formula	symmetry	functional	result
Ag3 N1 Pd1	Pm-3m	HSE06	Poisson's ratio (Voigt–Reuss–Hill average) 0.335; polycrystalline longitudinal elastic wave velocity vl 4.200 km/s; aggregate shear-wave velocity VS 2.091 km/s; Debye temperature (elastic) 280.8 K
Na1 Rb1 Te1	F-43m	PBEsol	Poisson's ratio (Voigt–Reuss–Hill average) 0.400; polycrystalline longitudinal elastic wave velocity vl 2.509 km/s
As1 Nb1 Ru1	F-43m	PBEsol	Poisson's ratio (Voigt–Reuss–Hill average) 0.342; polycrystalline longitudinal elastic wave velocity vl 5.842 km/s; aggregate shear-wave velocity VS 2.866 km/s; Debye temperature (elastic) 371.8 K
C2 La6 Si1 Sn1	Fm-3m	PET-MAD-S 1.6 (machine-learned potential)	Poisson's ratio (Voigt–Reuss–Hill average) 0.240; polycrystalline longitudinal elastic wave velocity vl 4.519 km/s; aggregate shear-wave velocity VS 2.643 km/s; Debye temperature (elastic) 290.2 K
W1 Zn7	Fm-3m	PBEsol	Poisson's ratio (Voigt–Reuss–Hill average) 0.311; polycrystalline longitudinal elastic wave velocity vl 4.581 km/s; aggregate shear-wave velocity VS 2.397 km/s; Debye temperature (elastic) 330.7 K
N2 Sc2 Ti1	R-3m	PBEsol	Poisson's ratio (Voigt–Reuss–Hill average) 0.348
Au1 Cu4 Pd1	F-43m	HSE06	Poisson's ratio (Voigt–Reuss–Hill average) 0.321; polycrystalline longitudinal elastic wave velocity vl 4.282 km/s; aggregate shear-wave velocity VS 2.200 km/s; Debye temperature (elastic) 308.9 K
Lu3 Mg1 O1	Pm-3m	HSE06	Poisson's ratio (Voigt–Reuss–Hill average) 0.221; polycrystalline longitudinal elastic wave velocity vl 4.021 km/s; aggregate shear-wave velocity VS 2.406 km/s; Debye temperature (elastic) 287.2 K
Ag2 La1 Sb2 Sr1	P-3m1	PBEsol	Poisson's ratio (Voigt–Reuss–Hill average) 0.271; polycrystalline longitudinal elastic wave velocity vl 3.712 km/s; aggregate shear-wave velocity VS 2.082 km/s; Debye temperature (elastic) 230.7 K
HfAuIn	F-43m	PBEsol	Poisson's ratio (Voigt–Reuss–Hill average) 0.300; polycrystalline longitudinal elastic wave velocity vl 4.040 km/s; aggregate shear-wave velocity VS 2.158 km/s; Debye temperature (elastic) 257.1 K
Ba2 Ge1 O6 Ti1	Fm-3m	PBEsol	Poisson's ratio (Voigt–Reuss–Hill average) 0.233; polycrystalline longitudinal elastic wave velocity vl 7.024 km/s; aggregate shear-wave velocity VS 4.142 km/s; Debye temperature (elastic) 594.1 K
Ba2ZnWO6	Fm-3m	PBEsol	Poisson's ratio (Voigt–Reuss–Hill average) 0.309; polycrystalline longitudinal elastic wave velocity vl 5.401 km/s; aggregate shear-wave velocity VS 2.839 km/s; Debye temperature (elastic) 399.6 K
SrCaAg2	Amm2	PBEsol	Poisson's ratio (Voigt–Reuss–Hill average) 0.308; polycrystalline longitudinal elastic wave velocity vl 3.319 km/s; aggregate shear-wave velocity VS 1.750 km/s; Debye temperature (elastic) 191.7 K
CaThF6	Fm-3m	PBEsol	Poisson's ratio (Voigt–Reuss–Hill average) 0.333
Ag3 O4 Sb1	P-43n	MACE-MPA-0 (machine-learned potential)	Poisson's ratio (Voigt–Reuss–Hill average) 0.444; polycrystalline longitudinal elastic wave velocity vl 3.556 km/s; aggregate shear-wave velocity VS 1.127 km/s; Debye temperature (elastic) 151.5 K
half-Heusler TiRhBi	-	LDA	Poisson's ratio (Voigt–Reuss–Hill average) 0.360; polycrystalline longitudinal elastic wave velocity vl 4.526 km/s; aggregate shear-wave velocity VS 2.115 km/s; Debye temperature (elastic) 264.1 K